Calculated properties

Q: What does WC give for the diamond cubic Si(001) surface in Fd3̄m, no. 227 (5.5 Å film with H-terminated surfaces) (remark: doubtful: it includes the strain energy of another functional's geometry)?
A: The surface energy relative to the bulk and H2 molecules is 0.475 J/m².

Task: estimate the DFT-HSE06 result for a slab model of the (112̄0) surface of ordered InP₀.₅Sb₀.₅ (slab thickness ca. 9 Å, Miller indices {110} in the underlying cubic lattice, As substitution at the outermost Sb positions).
Answer: ionization potential 5.3 eV

Task: estimate the DFT-PBEsol result for ZnCdC₂O₆ in R3̄, no. 148.
Answer: lattice constant a 4.804 Å and lattice constant c 15.55 Å

Task: estimate the DFT-PBEsol result for Ti2Pt2GeSi in R3m.
Answer: volume 17 Å³ per atom

Task: estimate the MACE-MPA-0 (machine-learned potential) result for the (11-20) surface of Pb4SnS2Te3 in R-3m (6.6 Å film).
Answer: surface energy 0.4 J/m²

Task: estimate the DFT-PBE result for the point defect Sn(Ge)× in ordered Sn₀.₅Ge₀.₅ in F4̄3m, no. 216 (32-atom host supercell).
Answer: mean outward shift of the defect site's first shell of neighbours 0.128 Å and largest shift of a host atom 0.128 Å

Q: What does MACE-MPA-0 (machine-learned potential) give for the point defect Cd(Al) in ordered Al₀.₅Ga₀.₅P in P4̄m2, no. 115 (site fraction 1/8)?
A: The substitution energy is 1.2 eV.

Q: What does DFT-r2SCAN give for the IrPdGe₂(010) surface in Pmc2₁, no. 26 (12.4-Å-thick slab)?
A: The surface energy is 1.6 J/m².